| crystal | theory | remark | result |
|---|---|---|---|
| adsorbed V monomer on ML 1T-HfS₂ | r2SCAN+rVV10 | relaxed in another spin state, of nearly the same energy; may depend on the cell and k-mesh | shortest interatomic distance to S at the equilibrium adsorption site (lowest in energy) 2.32 Å; z_ad − z_top(clean) at the lowest-energy site 0.84 Å; Bader charge at the lowest-energy site 1.11 e; size of the adatom's Hirshfeld spin moment at its lowest-energy binding site 2.71 μ_B |
| adsorbed Ga monomer on ML 1T-ZrS₂ | r2SCAN+rVV10 | may depend on the cell and k-mesh | nearest-neighbour distance to S at the saddle point for the most facile hop 2.60 Å; Δz from the clean surface's topmost atom, at the saddle point of the hop with the lowest activation energy 1.83 Å; Bader charge at the saddle point of the lowest-barrier hop 0.69 e; unsigned Hirshfeld spin moment of the adatom in the transition state for the easiest hop 0.00 μ_B |
| single adatom of Mn on a one-layer-thick WS₂ sheet | r2SCAN+rVV10 | functionals disagree on its spin | nearest-neighbour distance to S at the saddle point for the most facile hop 2.58 Å; Δz from the clean surface's topmost atom, at the saddle point of the hop with the lowest activation energy 2.05 Å; Bader charge at the saddle point of the lowest-barrier hop 0.60 e; unsigned Hirshfeld spin moment of the adatom in the transition state for the easiest hop 5.29 μ_B |